A sheet of Cd3ZnBr8 was studied in LDA, where its ionization potential (IP) equals 7.2 eV. Within PBE+U, Zn2Cr2MnO8 in P21/c is found to have a magnetic moment of 0.5 Bohr magnetons per atom. Within PBEsol, rock-salt MgSe in Fm-3m is found to have a V/N of 20 Å3/atom. Within PET-OMAD-S (machine-learned potential), Ga$_{13}$Ge$_{2}$ in No. 166 is found to have an elastic stiffness coefficient c$_{44}$ of 17.23 GPa, a Poisson's ratio (Hill) of 0.313, a longitudinal wave velocity of the polycrystalline aggregate of 3.666 km/s, a polycrystalline transverse sound velocity of 1.914 km/s and an elastic Debye temperature θ$_{D}$ of 223.2 K. AsNb$_{3}$P$_{2}$ in No. 8 (+1.5% biaxial strain in the (001) plane) was studied in PET-MAD-S 1.6 (machine-learned potential), where its V/N equals 17 Å3/atom. Within PBEsol, CdCu in No. 221 (+1.5% biaxial strain in the (001) plane) is found to have a V/N of 15 Å3/atom. hexagonal La2O3 in P-3m1 (-3% biaxial strain in the (0001) plane) was studied in PBEsol, where its calculated lowest direct band-gap energy E$_{dir}$ equals 3.832 eV. Measurements on La2O3 (C-form, Ia-3) find an optical gap of 5.6 eV (film, onset of strong absorption, UV absorption edge). Within SCAN, B6N5As in Cm is found to have a conduction-band effective mass of 0.44 mₑ. Within LDA, Cd2Zn3S3Se2 in R3m (-1.5% uniaxial strain along [0001]) is found to have a V/N of 22 Å3/atom. ordered Sn$_{0.5}$Ge$_{0.25}$Si$_{0.25}$O$_{2}$ in No. 35 was studied in PBEsol, where its cell parameter a equals 6.407 Å, its length of lattice vector b equals 6.422 Å, its lattice parameter c equals 6.027 Å, its theoretical density equals 6.241 g/cm3, its average nearest-neighbor distance ⟨d$_{NN}$⟩ equals 1.874 Å and its minimum distance from O to its nearest neighbors equals 1.803 Å. Within GLLB-SC, cubic Br$_{6}$K$_{2}$Sn (-0.5% biaxial strain in the (110) plane) is found to have a calculated bandgap energy of 2.7 eV. Within LDA (VWN), Mn$_{6}$ScSn$_{6}$ in No. 191 (spins alternating (10-11) planes) is found to have a calculated bandgap energy of 0.0 eV. AlO$_{3}$Sc in No. 155 (+1.2% uniaxial strain along [0001]) was studied in LDA, where its calculated lowest direct band-gap energy E$_{dir}$ equals 4.357 eV. Mg4Zn4S5Se3 in R3m (-1% biaxial strain in the (0001) plane) was studied in PBEsol, where its conduction-band effective mass equals 0.18 mₑ. Within LDA, O$_{3}$SbTl in No. 148 (on the lattice of KSbO3) is found to have a calculated bandgap energy of 1.2 eV. CaCl$_{4}$Mg in No. 12 (C2/m order with 67% unlike pairs) was studied in PBE+D3(BJ), where its ΔE relative to the P$\bar{3}$m1 configuration equals -15.16 meV atom⁻¹. HgMnSSe in No. 156 (at 1 GPa) was studied in PBEsol, where its cell parameter a equals 4.121 Å, its lattice parameter c equals 6.674 Å, its theoretical density equals 6.202 g/cm3, its average nearest-neighbor distance ⟨d$_{NN}$⟩ equals 2.432 Å, its minimum distance from S to its nearest neighbors equals 2.335 Å and its distance from S to its farthest first-shell neighbor equals 2.548 Å. rock-salt GaN in Fm-3m (-4.5% biaxial strain in the (001) plane) was studied in SevenNet-0+D3(BJ) (machine-learned potential), where its strain energy equals 37.07 meV atom⁻¹ and its average in-plane stress (tensile positive) equals -15.76 GPa. Al$_{8}$Co$_{3}$Cu$_{3}$Pt$_{2}$ in No. 25 was studied in LDA (remark: doubtful: the smearing may have much effect on the result), where its near-E$_{F}$ spin polarization equals 0.32 % and its largest local spin magnetic moment μ$_{spin}$ equals 0.134 Bohr magnetons. Within LDA, GeHfO$_{4}$ in No. 113 is found to have a hole effective mass (harmonic mean over directions) of 1.919 mₑ. Within PBE+U, Na2CoO2 in C2/c is found to have a V/N of 13 Å3/atom. Within MACE-MPA-0 (machine-learned potential), ScBiAl2O6 in R32 (remark: without LO-TO splitting) is found to have a maximum zone-center phonon frequency (no LO-TO splitting) of 732 cm-1. Within BLYP, ordered Ge$_{0.5}$Si$_{0.5}$O$_{2}$ in No. 150 is found to have a conduction-band effective mass of 0.59 mₑ. NbVC in P3m1 was studied in PBE, where its near-Fermi-level density of states (DOS, window half-width ≈ 0.2 eV) equals 0.573 states/eV per atom. Ag$_{2}$Mg in No. 194 was studied in PBE, where its near-Fermi-level density of states (DOS, window half-width ≈ 0.4 eV) equals 0.382 states/eV per atom and its total energy with respect to the C2/m structure equals 45.80 meV atom⁻¹. Co$_{2}$TiV in No. 25 was studied in PBE, where its near-Fermi-level density of states (DOS, window half-width ≈ 0.2 eV) equals 1.259 states/eV per atom and its mean Fermi velocity ⟨v$_{F}$⟩ equals 2.327 10⁵ m/s. Within PBEsol, NiPt$_{3}$Si$_{4}$ in No. 36 (-1% biaxial strain in the (001) plane) is found to have a near-Fermi-level density of states (DOS, window half-width ≈ 0.4 eV) of 0.255 states/eV per atom, a strain energy of 2.793 meV atom⁻¹ and an average in-plane stress (tensile positive) of -3.247 GPa. Within SevenNet-0 (machine-learned potential), Ca$_{6}$SiSr in No. 123 is found to have an E$_{form}$ of 0.0 eV atom⁻¹. Within LDA, BGaP$_{2}$ in No. 156 (+2% biaxial strain in the (0001) plane) is found to have a calculated bandgap energy of 0.4 eV. ordered Sc$_{0.25}$Ga$_{0.25}$Al$_{0.5}$N in No. 6 was studied in HSE06, where its calculated bandgap energy equals 4.5 eV. Within PET-MAD-S 1.6 (machine-learned potential), TiWCP in R3m is found to have an elastic stiffness coefficient c$_{44}$ of 125.8 GPa, a Poisson's ratio (Hill) of 0.275, a longitudinal wave velocity of the polycrystalline aggregate of 6.318 km/s, a polycrystalline transverse sound velocity of 3.519 km/s and an elastic Debye temperature θ$_{D}$ of 500.1 K. CaCu$_{4}$Li in No. 65 (+1% biaxial strain in the (100) plane) was studied in PBE, where its near-Fermi-level density of states (DOS, window half-width ≈ 0.2 eV) equals 0.395 states/eV per atom, its strain energy equals 0.792 meV atom⁻¹ and its average in-plane stress (tensile positive) equals 0.819 GPa.